Calculated properties

ScZrIrPd in F-43m, cubic; r2SCAN; average Bader charge of Sc 1.62 e; average Bader charge of Zr 1.68 e; average Bader charge of Ir -2.10 e; average Bader charge of Pd -1.19 e
BaEr2NiO5 in Immm, orthorhombic; r2SCAN+U; average Bader charge of Ba 1.55 e; average Bader charge of Er 2.14 e; average Bader charge of Ni 1.25 e; average Bader charge of O -1.42 e
Ag2CoBr4 in I-42m, tetragonal; r2SCAN+U+rVV10; average Bader charge of Ag 0.52 e; average Bader charge of Co 1.08 e; average Bader charge of Br -0.53 e
TlHg3As2Cl3 in Pbcm; r2SCAN+rVV10; average Bader charge of Tl 0.72 e; average Bader charge of Hg 0.41 e; average Bader charge of As 0.02 e; average Bader charge of Cl -0.66 e
VCr2 in I4/mmm, tetragonal; r2SCAN; average Bader charge of V 0.46 e; average Bader charge of Cr -0.23 e
LaNiC in P42/mmc; r2SCAN; average Bader charge of La 1.61 e; average Bader charge of Ni -0.14 e; average Bader charge of C -1.47 e
LuCo6Ge6 in P6/mmm, hexagonal; r2SCAN; average Bader charge of Lu 1.62 e; average Bader charge of Co -0.16 e; average Bader charge of Ge -0.11 e
CaSeO3 in P21/c, monoclinic; r2SCAN; average Bader charge of Ca 1.65 e; average Bader charge of Se 2.03 e; average Bader charge of O -1.23 e
La3RhIn3Pb2 in P-62m, hexagonal; r2SCAN; average Bader charge of La 1.40 e; average Bader charge of Rh -1.21 e; average Bader charge of In -0.15 e; average Bader charge of Pb -1.27 e
LaYAl6 in R3m, rhombohedral; r2SCAN; average Bader charge of La 1.06 e; average Bader charge of Y 1.45 e; average Bader charge of Al -0.42 e
Ti4Au3Sn2 in C2/m, monoclinic; r2SCAN; average Bader charge of Ti 1.19 e; average Bader charge of Au -1.30 e; average Bader charge of Sn -0.41 e
Au4ZnBi in P4/mmm, tetragonal; r2SCAN; average Bader charge of Au -0.30 e; average Bader charge of Zn 0.71 e; average Bader charge of Bi 0.48 e